Formula & Space group & System & Functional & Remark & Highest Γ-point phonon frequency [1/cm] \\
\hline
Ta₃SeI₇ & P6₃mc, no. 186 & at 2 GPa & PET-MAD-S 1.6+D3(BJ) (machine-learned potential) & without LO-TO splitting & 286 \\